Simulation summary

A substitutional Nb impurity at the Sn site (Nb_{Sn}) in rutile SnO2 (P4_2/mnm) (charge +1, atom: Sn with 6 O at 2.04 to 2.12 Å, 3.2 Å from the defect) was studied in HSE06 ΔSCF on r2SCAN geometries (remark: such values missed their lab check, which had only other elements), where its ΔBE(Sn 3d) vs. defect-free bulk equals 0.52 eV. A Sn–Sb defect pair (Sn_{Si}–Sb_{Si}) in diamond cubic Si (Fd-3m) (charge +1, atom: Sn with 3 Si at 2.52 Å and 1 Sb at 2.74 Å, part of the defect) was studied in HSE06 ΔSCF on r2SCAN geometries (remark: such values missed their lab check, which had only other elements; one k-point can split like atoms by about 0.3 eV), where its Sn 3d core-level binding energy shift relative to substitutional Sn on the Si site in charge state 0 equals 0.58 eV.